DFT results

r2SCAN+U run on magnesite (MgCO3) (R-3c) finished: G = 72 GPa, modulus of elasticity = 179 GPa; vs experiment: shear modulus 68 GPa (magnesite), Young's modulus 169.7 GPa (magnesite)